PET-OMat-S (machine-learned potential) gives Ga substituting for Al (site 2 of 3) in WAl5 (space group P6322) (1 in 30) a substitutional energy of 0.3 eV.

LDA predicts that P substituting for Se (site 3 of 3) in a sheet of W2MoS3Se3 (11.1% P) (remark: doubtful: the moment doesn't fit the electron count, so bands are partly filled on this k-mesh) has a total spin magnetic moment of the cell of 0.584 Bohr magnetons and a largest local magnetic moment (spin contribution) of 0.077 Bohr magnetons.